Simulation summary

## monoclinic gallium(III) oxide, Sn_Ga-Si_Ga associate
r²SCAN results
Eb for (Si_Ga-Sn_Ga)⁺² formed from Si_Ga⁺¹ + Sn_Ga⁺¹ (energy released on pairing): -0.30 eV

## wurtzite AlN [P63mc], C on N's site next to Sc on Al's site
HSE results
remark: C_N–Sc_Al(+4) may not be converged; C_N(+4) may not be converged
Eb for (C_N-Sc_Al)⁺⁴ formed from C_N⁺⁴ + Sc_Al⁰ (energy released on pairing): 0.68 eV